DFT results

Σ11 (332)[1-10] symmetric tilt grain boundary in rock-salt HfN | DFT-r2SCAN (remark: may depend on the cell's size) | nearest-neighbor Hf-Hf distance (shortest) 2.94 angstrom | closest Hf-N approach 2.09 angstrom | nearest-neighbor N-N distance (shortest) 2.61 angstrom